Computed values

| Crystal | Symmetry | System | Functional | Remark | Result |
|---|---|---|---|---|---|
| AgPdAuF$_{6}$ | No. 102 | (101) facet, outermost layer AuF, subsurface F, from the bulk band edges | HSE06 | - | ionization energy 7.4 eV |
| C$_{14}$H$_{14}$Cl$_{2}$N$_{4}$Zn | No. 4 | Br$_{Cl}$ defect, site 2a at 0.39 0.02 0.13, in equilibrium with the phases into which the crystal would decompose | r²SCAN+rVV10 with HSE06 band edges | - | formation energy at the VBM for charge state 0 0.17 eV |
| chalcopyrite MgSnP$_{2}$ | - | - | r²SCAN | - | distance between the nearest tin and phosphorus atoms 2.52 angstrom; distance between the nearest magnesium and phosphorus atoms 2.55 angstrom |
| PdGeO$_{4}$ | No. 12 | V$_{Ge}$ defect | r²SCAN+rVV10 with HSE06 band edges | - | (2-/-) double acceptor level above the valence band 2.51 eV; (2-/-) double acceptor level below the conduction band 0.60 eV; (3-/2-) triple acceptor level above the valence band 3.00 eV; (3-/2-) triple acceptor level below the conduction band 0.12 eV |
| BaGa$_{4}$O$_{7}$ | No. 31 | O$_{i}$ defect, in the growth that favours it most | r²SCAN with HSE06 band edges | further charges may be stable | formation energy at the VBM for charge state +1 0.88 eV; formation energy at the VBM for charge state 0 2.58 eV; formation energy at the VBM for charge state -1 5.34 eV; formation energy at the VBM for charge state -2 7.51 eV |
| PtP$_{2}$S$_{6}$ | No. 5 | - | r²SCAN+rVV10 | - | depth of the monolayer conduction band minimum below the vacuum level 4.93 eV; layer height h from lowest to highest nucleus 3.14 angstrom; layer strain upon isolation from the bulk 0.0 %; interlayer distance in the bulk crystal 6.44 angstrom; minimum interatomic separation between neighbouring layers 3.77 angstrom |
| silver dicyanamide | No. 62 | (011) facet, outermost layer CN$_{2}$, subsurface AgC | r²SCAN+rVV10 | - | directionally averaged tensile surface stress 0.1 N/m |
| Sr$_{3}$Cu$_{2}$Zn$_{2}$As$_{4}$ | No. 164 | (10$\bar{1}$0) facet, outermost layer half a layer of Sr, subsurface CuZnAs$_{2}$ | r²SCAN | - | out-of-plane displacement of outer strontium atoms (positive away from the slab centre) -0.20 angstrom |